formula	system	functional	remark	E_diss at 0 K [eV]
gas-phase dissociation TiCpF2⁺ → TiF2 + Cp⁺	-	ωB97M-V//ωB97X-D3(BJ)	not checked against measurements	4.59
gas-phase dissociation ReO(NMe2)⁻ → Re(NMe2) + O⁻	-	ωB97M-V//ωB97X-D3(BJ)	not checked against measurements	6.51
the gas-phase dissociation SnH(NH2)3⁻ → Sn(NH2)3⁻ + H	-	ωB97M-V//ωB97X-D3(BJ)	not checked against measurements; the ion is at best metastable	0.87
gas-phase dissociation ZnMe(NC4H8)⁺ → ZnMe⁺ + NC4H8	ligand: pyrrolidino	ωB97M-V//ωB97X-D3(BJ)	not checked against measurements	3.12
gas-phase dissociation RhCp(C2H4)(CO)⁻ → Rh(C2H4)(CO) + Cp⁻	-	ωB97M-V//ωB97X-D3(BJ)	not checked against measurements	1.86
gas-phase dissociation SnMe3(NH2)⁻ → SnMe2(NH2)⁻ + CH3	-	ωB97M-V//ωB97X-D3(BJ)	not checked against measurements; the ion is at best metastable	0.64
H loss from GaH2(NH3)⁺ to give GaH(NH3)⁺ in the gas phase	-	ωB97M-V//ωB97X-D3(BJ)	not checked against measurements	3.38
gas-phase dissociation BH(OEt)⁻ → BH + OEt⁻	-	ωB97M-V//ωB97X-D3(BJ)	not checked against measurements	3.59
gas-phase dissociation Zn(OiPr)⁻ → Zn + OiPr⁻	-	ωB97M-V//ωB97X-D3(BJ)	not checked against measurements	1.20
gas-phase dissociation SnH(vinyl)⁻ → SnH + C2H3⁻	-	ωB97M-V//ωB97X-D3(BJ)	not checked against measurements	3.08
gas-phase dissociation Ru(acac)(cod)⁺ → Ru(acac) + cod⁺	acac: acetylacetonato, cod: 1,5-cyclooctadiene	ωB97M-V//ωB97X-D3(BJ)	not checked against measurements; a ground state's spin is unsure	5.74
Br loss from TaClBr3⁺ to give TaClBr2⁺ in the gas phase	-	ωB97M-V//ωB97X-D3(BJ)	not checked against measurements	3.99
the gas-phase dissociation GeH2(OMe)⁻ → GeH(OMe)⁻ + H	-	ωB97M-V//ωB97X-D3(BJ)	not checked against measurements	2.98
the gas-phase dissociation SiEtF3⁺ → SiF3 + C2H5⁺	-	ωB97M-V//ωB97X-D3(BJ)	not checked against measurements	1.43
gas-phase dissociation TaCl5(NMe3)⁺ (in loosely held pieces) → TaCl4(NMe3) + Cl⁺	-	ωB97M-V//ωB97X-D3(BJ)	not checked against measurements	7.92
gas-phase dissociation SnH2Me2⁻ → SnHMe2⁻ + H	-	ωB97M-V//ωB97X-D3(BJ)	not checked against measurements; the ion is at best metastable	0.90
breakup of the free negative ion H2NO⁻ into NH2⁻ and O fragments	-	ωB97M-V//ωB97X-D3(BJ)	not checked against measurements	3.32
the gas-phase dissociation ZnHF⁺ → ZnH + F⁺	-	ωB97M-V//ωB97X-D3(BJ)	not checked against measurements	10.65
breakup of the free negative ion CH2SiH3⁻ into SiH3CH and H⁻ fragments	parent molecule: silylmethyl radical	ωB97M-V//ωB97X-D3(BJ)	not checked against measurements	4.64
gas-phase dissociation C6HF5⁻ → C6HF4⁻ (SMILES Fc1[c]cc(F)c(F)c1F) + F	parent molecule: pentafluorobenzene	ωB97M-V//ωB97X-D3(BJ)	not checked against measurements	3.05
gas-phase dissociation AlCl(SMe)⁻ → AlCl⁻ + SMe	-	ωB97M-V//ωB97X-D3(BJ)	not checked against measurements	3.76
loss of OH from gas-phase SO(OH)⁺ to form SO⁺	-	ωB97M-V//ωB97X-D3(BJ)	not checked against measurements	4.47
gas-phase dissociation SiCl2(NCMe)⁻ (in loosely held pieces) → SiCl(NCMe) + Cl⁻	NCMe: acetonitrile	ωB97M-V//ωB97X-D3(BJ)	not checked against measurements	1.76
the gas-phase dissociation InMe2(NiPr2)⁺ → InMe2⁺ + NiPr2	-	ωB97M-V//ωB97X-D3(BJ)	not checked against measurements	1.88
SiH2I⁺ + I dissociation channel of the isolated, rearranged SiH2I2⁺ ion	-	ωB97M-V//ωB97X-D3(BJ)	not checked against measurements	1.30
gas-phase release of a singly charged chlorine cation from NiClBr⁺ to form NiBr	-	ωB97M-V//ωB97X-D3(BJ)	not checked against measurements; a ground state's spin is unsure	5.88
the gas-phase dissociation GeOCl⁻ → GeO⁻ + Cl	-	ωB97M-V//ωB97X-D3(BJ)	not checked against measurements	4.70
gas-phase dissociation YCl3(NHMe2)⁻ → YCl2(NHMe2)⁻ + Cl	-	ωB97M-V//ωB97X-D3(BJ)	not checked against measurements	5.41
breakup of the free negative ion Si3Cl8⁻ into SiCl3SiClSiCl3 and Cl⁻ fragments	parent molecule: octachlorotrisilane	ωB97M-V//ωB97X-D3(BJ)	not checked against measurements	2.53
O loss from WO2F⁺ to give WOF⁺ in the gas phase	-	ωB97M-V//ωB97X-D3(BJ)	not checked against measurements	5.95
gas-phase dissociation GaF3(NCMe)⁺ → GaF2(NCMe)⁺ + F	NCMe: acetonitrile	ωB97M-V//ωB97X-D3(BJ)	not checked against measurements	0.58
the gas-phase dissociation SiMe2(SMe)⁺ → SiMe(SMe) + CH3⁺	-	ωB97M-V//ωB97X-D3(BJ)	not checked against measurements	5.88